DFT results

compound  symmetry  system  method  remark  result
NaZnF3  Pnma  -  r²SCAN+rVV10  -  density 4.24 g/cm³; energy above competing phases -15 meV/atom; cohesive energy 3.88 eV/atom
sodium zinc germanide (NaZnGe)  Imm2  (0 1 1) facet  BEEF-vdW, on RPBE's structures  relaxed again to a volume 11% larger than its try's  adsorption energy of H by BEEF-vdW -0.22 eV; adsorption energy of CO by BEEF-vdW -0.30 eV; adsorption energy of H less that of CO by BEEF-vdW 0.08 eV
TiRh8 intermetallic  I4/mmm  -  r2SCAN  -  theoretical band gap 0.00 eV
MgSi  P21/m  -  PBEsol  -  volume 18.7 Å³ per atom
YMg4Cu  Cmmm  -  r2SCAN  -  theoretical band gap 0.00 eV
Li3SbS4  Pmn2_1  -  HSE06+D3  -  theoretical least direct gap 3.48 eV; theoretical band gap with spin-orbit coupling 3.37 eV; density 2.76 g/cm³; energy above competing phases -7 meV/atom
YAsTe  Pnma  -  evGW0 from r²SCAN  -  least direct gap by evGW0 0.65 eV
calcium uranium oxide (CaU2O6)  Immm  -  r2SCAN  -  net moment 0.00 μB per atom
TaSn  P213  (110) surface  r2SCAN  -  surface energy 1.46 J/m²
magnesium scandium indium oxide (Mg8Sc15InO32)  R-3m  -  PBE0  -  net moment 0.00 μB per atom
Au2AlBO4  I-4  (1 1 4) facet  r2SCAN  perhaps lowered by a distortion  surface energy 0.36 J/m²
ordered InGe0.5Si0.5Se3  P31m  neutral v_{Se}, Se-rich  r²SCAN+rVV10  -  defect formation energy 1.76 eV
TiWTc2 intermetallic  Fm-3m  (2 1 0) facet  r2SCAN  -  work function 4.17 eV
Zr2AsTe2  R-3m  (0001) facet  vdW-DF3-opt2  -  work function 5.14 eV
NbCoRu  Ama2  no spin  r2SCAN  -  density 10.06 g/cm³; cohesive energy 5.75 eV/atom; states at Fermi level 1.446 per eV per atom
Y27SbN26  Fm-3m  -  HSE06  -  net moment 0.00 μB per atom